Formula; Space group; Case; Theory; Result
InGaSSe2; Cc; -1.5% biaxial strain in the (010) plane; vdW-DF; "energy relative to the unstrained structure 2.400 meV atom⁻¹; average in-plane stress (σxx + σyy)/2 (tensile > 0) -0.900 GPa"
S4VZr; Cm, no. 8; -; r²SCAN+D3(BJ); mean bond length between the V site and its 6 nearest neighbours 2.406 Å
CaZnSn; P63mc; at 1.5 GPa; LDA; density of states N(E) averaged over approximately EF ± 0.2 eV 0.113 states/eV per atom
BaCd2Pb3S6; C2/m; -; RS-DDH; calculated bandgap energy 1.69 eV
Br2Cl2Li2Mg; Cmmm, no. 65; -; MS1; ΔEf -1.80 eV per atom
TaVWRu; P4mm; -; rev-vdW-DF2; atomic volume 15.1 Å³/atom
Li2PbCl4; C2/m; -; PBEsol; bulk modulus B 11 GPa
Al3LaSi; I4mm, no. 107; -; PBEsol+D3(BJ); ΔEf -0.40 eV per atom